Calculated properties

* Fe₂YGeP (space group I4mm, no. 107), neutral Fe antisite on the P site (FeP), calculated in a cell of 25 atoms: SCAN+rVV10 (remark: doubtful: the cells may be in different spin or electronic states, so their differences needn't come from the stated change) DOS within ~0.4 eV of E_F 0.725 states/eV per atom
* ZnAg₂Ca₃ (space group Cmmm, no. 65), neutral interstitial H (Hᵢ), calculated in a cell of 24 atoms: r2SCAN DOS within ~0.4 eV of E_F 0.623 states/eV per atom
* Ni₄ZrP₂ (space group P4₂/mnm, no. 136), neutral Zr vacancy (VZr), calculated in a cell of 28 atoms: HSE06 DOS within ~0.4 eV of E_F 0.471 states/eV per atom
* Ga₃Co₅ (space group Cmmm, no. 65), Cd dopant on a Ga site (CdGa) (8-fold site), 1-in-12 replacement: PBEsol DOS within ~0.4 eV of E_F 1.010 states/eV per atom, spin polarisation in the vicinity of the Fermi level -41.71 %, net magnetic moment of the simulation cell (spin only) 16.96 μ_B, max. atomic spin moment m_s 1.741 μ_B
* Mo4NiCuAl10 (space group Pmmm): HSE06 DOS within ~0.4 eV of E_F 0.259 states/eV per atom
* Al₇AgCa₂ (space group C222, no. 21), Zn dopant on an Al site (ZnAl) (site 4 of 5), 1-in-21 replacement: r2SCAN DOS within ~0.4 eV of E_F 0.255 states/eV per atom
* Co4PdSe8 (space group I-4m2), neutral Se-on-Co antisite, 26-atom cell: r2SCAN DOS within ~0.4 eV of E_F 0.504 states/eV per atom
* SnVW₂S₈ (space group Imm2, no. 44): HSE06+D3(BJ) DOS within ~0.4 eV of E_F 0.136 states/eV per atom, spin polarisation in the vicinity of the Fermi level 37.89 %, max. atomic spin moment m_s 1.287 μ_B
* Nb2Ru (space group I4/mmm), neutral Ru vacancy, 27-atom cell: PBEsol DOS within ~0.4 eV of E_F 0.894 states/eV per atom
* AgLa₆Mg₅ (space group Cmmm, no. 65), neutral Ag antisite on the La site (AgLa) (14-fold site), calculated in a cell of 36 atoms: HSE06 DOS within ~0.4 eV of E_F 0.853 states/eV per atom
* Y₅Se₅S₂ (space group C2/m, no. 12): LDA DOS within ~0.4 eV of E_F 0.207 states/eV per atom
* Mg3Zr (space group P4/mmm), neutral Zr vacancy, 48-atom cell: SOGGA DOS within ~0.4 eV of E_F 0.647 states/eV per atom
* Pt₉Cr₂Ti (space group P4/mmm, no. 123), Fe dopant on a Cr site (FeCr), 1-in-8 replacement: BEEF-vdW DOS within ~0.4 eV of E_F 0.913 states/eV per atom, spin polarisation in the vicinity of the Fermi level 38.68 %, net magnetic moment of the simulation cell (spin only) 24.38 μ_B, max. atomic spin moment m_s 3.258 μ_B
* AgPd₅Ca₆ (space group Cmmm, no. 65), neutral Ca vacancy (VCa) (next to 2 Ag, 6 Ca and 6 Pd), calculated in a cell of 36 atoms: r2SCAN DOS within ~0.4 eV of E_F 0.351 states/eV per atom
* Ga₃CoSc₃Ge₂ (space group P31m, no. 157), Al dopant on a Ge site (AlGe), 1-in-6 replacement: r2SCAN DOS within ~0.4 eV of E_F 0.297 states/eV per atom
* ZrCo₆Si₄ (space group P-6m2, no. 187), neutral Co vacancy (VCo) (12-fold site), calculated in a cell of 33 atoms: TASK DOS within ~0.4 eV of E_F 0.580 states/eV per atom
* UCo3 (space group C2/m): r²SCAN+rVV10 DOS within ~0.4 eV of E_F 1.411 states/eV per atom
* Al₈Ag₄Y (space group C2/m, no. 12), neutral Al vacancy (VAl) (14-fold site), calculated in a cell of 26 atoms: PBEsol DOS within ~0.4 eV of E_F 0.284 states/eV per atom
* AlZrSr₂O₆ (space group Fm-3m, no. 225), vanadium dopant on a Zr site, 1-in-4 replacement: PBEsol DOS within ~0.4 eV of E_F 0.404 states/eV per atom
* CuMnTi₄ (space group P4/mmm, no. 123), Zr dopant on a Ti site (ZrTi) (13-fold site), 1-in-16 replacement: HISS DOS within ~0.4 eV of E_F 0.685 states/eV per atom
* Pd₂LaO₄ (space group I4₁/a, no. 88), neutral O self-interstitial (Oᵢ), calculated in a cell of 28 atoms: PBEsol DOS within ~0.4 eV of E_F 0.520 states/eV per atom
* TaNbRu4Rh2 (space group Pmm2), neutral Ru vacancy (site 4 of 4), 32-atom cell: HSE06 DOS within ~0.4 eV of E_F 0.710 states/eV per atom
* Pd₆BaSb₄ (space group P-6m2, no. 187), Cd dopant on a Sb site (CdSb) (9-fold site), 1-in-12 replacement: r²SCAN+SOC DOS within ~0.4 eV of E_F 0.462 states/eV per atom
* SnAgLu (space group P-62m, no. 189): PBEsol DOS within ~0.4 eV of E_F 0.193 states/eV per atom